When cation-codoped polar orthorhombic ZrO₂ containing Mg (3.12% of cation sites) and W (3.12% of cation sites) (zero external stress, single Zr₃₀MgWO₆₄ SQS cell, concerted ferroelectric switching via tetragonal geometry) is calculated with LDA (remark: not checked against measurements), the switching barrier is 33.2 meV per formula unit, the energy of the reversed state relative to the start, with the dopants left in place is -0.6 meV per formula unit and the spontaneous polarization (half the charge switched along c) is 55.9 μC/cm².
When Si-site Ir impurity at the 90-degree Shockley partial dislocation in cubic Si (Fd3̄m, #227) (Burgers vector 1/6⟨112⟩, line along ⟨110⟩, glide plane (111), core structure: glide set, with the double-period reconstruction, one defect per 15.4 Å of line) is calculated with HSE06 on r²SCAN geometries (remark: not checked against measurements), the most stable charge state (at the core, Fermi level at mid-gap) is -1 e, the most stable charge state (in the bulk, Fermi level at mid-gap) is 1 e, the transition level above the bulk valence band (+1/0, at the core) is 0.15 eV, the transition level above the bulk valence band (0/-1, at the core) is 0.25 eV, the transition level above the bulk valence band (+1/0, in the bulk) is 0.61 eV and the transition level above the bulk valence band (0/-1, in the bulk) is 0.93 eV.
We ran ωB97M-V without VV10//ωB97X-D3(BJ) on gaseous YCl2(OtBu) (name: (tert-butoxo)dichloroyttrium) and found that its dipole moment is 3.46 D.
When N at the O position (NO) in bixbyite In₂O₃ (Ia3̄, #206) (net magnetization 0 μB (q = +1), 1 μB (q = 0)) is calculated with DD-r²SCAN (remark: one charge is never the lowest (negative U)), the mass-weighted displacement ΔQ between the charge states (+1/0) is 5.67 amu^½ Å and the largest displacement of an atom between the charge states (+1/0) is 0.80 Å.
When the reaction SiH3Cl* → SiH3* + Cl* on Si-terminated MnP-type RhSi(011) (axes b < a < c) precovered with 10.1 F per nm² (1.58 nm² cell) is calculated with harmonic transition-state theory on rev-vdW-DF2 (remark: this method missed its lab check on clean surfaces' barriers; the layer has a lower arrangement that the search missed; the barrier may be too high, as the path starts above the reactants' lowest state; the surface itself rearranges; counts from the reactant's rearranged layer; the top may be too high, as its layer is in a higher form than the reactant's; may include a further rebuilding of the surface; a lower path, on which other bonds change too, may exist; DFT didn't follow the whole path), the log10 of the reaction probability per collision from the gas (300 °C, if the layer doesn't block it) is -28.5.
We ran rev-vdW-DF2 on the reaction AlH2(MeCp)* → AlH(MeCp)* + H* on Al-terminated D023-ZrAl3(110) (remark: this method missed its lab check) and found that its activation barrier from the adsorbed reactant is 0.41 eV and its energy of the transition state relative to the gas-phase reactant is -2.19 eV.
When Ta(CH₃)₃(NH)Cl₂/ε-TaN(101̄1) (N-terminated surface) is calculated with RPBE//rev-vdW-DF2 (remark: the same calculation in rev-vdW-DF2 missed its lab check; some starts fell apart, so it may be short-lived), the formation energy (against Ta(s), CH4(g), HCl(g), NH3(g) and H2(g)) is -0.39 eV.
We ran LAK on r²SCAN geometries on an O atom (bonded to 2 In and 1 Zn; 2.55 Å from the defect) at an O vacancy (charge +2; the missing O was bonded to 2 In and 1 Zn; nearest metals Zn at 2.2 Å, In at 2.3 Å, In at 2.4 Å, Zn at 2.7 Å and In at 3.0 Å) in non-crystalline In–Ga–Zn oxide with [In]:[Ga]:[Zn] = 3:1:2 (remark: such values missed their lab check; a learned potential made the glass; includes a lasting rearrangement of the glass) and found that its quadrupole coupling C_Q of ¹⁷O is 4.95 MHz.
When splitting of Al(CH₃)Cl* into co-products AlCl* and CH₃* on the (100) face of rhodium is calculated with harmonic transition-state theory on rev-vdW-DF2 (remark: this method missed its lab check on barriers; the saddle is mainly another motion than the bond's breaking), the log10 of the forward rate constant in s⁻¹ (200 °C) is 9.4, the log10 of the forward rate constant in s⁻¹ (300 °C) is 9.8, the log10 of the forward rate constant in s⁻¹ (400 °C) is 10.1 and the log10 of the backward rate constant in s⁻¹ (300 °C, per site at unit coverages) is 6.2.
When the reaction N-H* + N-AlMe(OiPr)* → (N)2Al(OiPr)* + CH4 (later ligand exchange; following N-H* + AlMe2(OiPr) → N-AlMe(OiPr)* + CH4; the grafted Al is bonded to one N and two NH2 of the surface) on β-Si3N4(0001) with 6.0 NH2 and 6.0 NH per nm² (1.50 nm² cell) is calculated with r²SCAN+rVV10, the highest occupied level of the slab (before the step, relative to vacuum) is -4.58 eV and the lowest unoccupied level of the slab (before the step, relative to vacuum) is -0.76 eV.
When one V atom on free-standing monolayer 1H-MoTe2 with one Te vacancy in the upper face is calculated with RPBE on r²SCAN+rVV10 geometries (remark: the same calculation in r2SCAN+rVV10 missed its lab check; the top is a crossing of two electronic states), the energy relative to the free atom (at the transition state for passing through) is -1.14 eV and the energy relative to an adatom on the pristine sheet (at the transition state for passing through) is 0.32 eV.
When a bilayer of BiTeCl (Te-Bi-Cl from the bottom) on BiTeCl (Cl-Bi-Te from the bottom) in AcB AcB stacking (stacking sequence read from the bottom up, capital letters denote anions) is calculated with LDA (remark: not checked against measurements), the valence band maximum relative to the vacuum above is -6.290 eV and the conduction band minimum relative to the vacuum above is -5.207 eV.
When B in an interstitial position (Bᵢ) in rutile GeO₂ (defect charge +3, conc. 1E20 cm-3, w/o free-carrier scattering, directional avg.) is calculated with PBEsol (partly with r²SCAN force constants) + T-matrix and Boltzmann transport (remark: the same calculation in r2SCAN missed its lab check on dopants that give free carriers; the defect's scattering is probably a little low), the lattice thermal conductivity at 300 K (with only the defect's force-constant change, as if it had no mass) is 32.7 W/(m K).
We ran r²SCAN on an O atom (neighbours Ga at 1.86 Å (which has 5 O), Ga at 1.92 Å (5 O), In at 2.24 Å (5 O)) in amorphous In-Ga-O with In:Ga = 3:1 (pristine, quenched model 6) (remark: not checked against measurements; a learned potential made the glass) and found that its initial-state O 1s binding-energy shift (relative to its element's mean in the defect-free film) is -0.15 eV.
When a silicon vacancy close to the interface between a SiO₂ overlayer and 4H-SiC(11̄00) (interface 1, 5.5 Å deep in SiC (4H polytype), site with C coordination number 4) is calculated with HSE06 (remark: one site in one model; the defect moves or rebonds away from this site; this method missed its lab check), the vertical level above valence band of 4H-SiC (charge +1 to 0) is 2.59 eV, the relaxation energy after the vertical transition (charge +1 to 0) is 0.53 eV, the vertical level above valence band of 4H-SiC (charge 0 to +1) is 1.52 eV, the relaxation energy after the vertical transition (charge 0 to +1) is 0.54 eV and the mass-weighted displacement ΔQ between the charge states (+1/0) is 1.7 amu^½ Å.
We ran B3LYP-D4/C-PCM on the first transition state in the aqueous cleavage of the Ta-O bond of TaO(OH)2-OTaO(OH)2 (a cluster model of Ta2O5) by F⁻ (3 further explicit waters, etchant at 1 mol/L, a path on which the metal first binds the new group; at this point: Ta-F forms) and found that its magnitude of the imaginary frequency is 65 cm-1.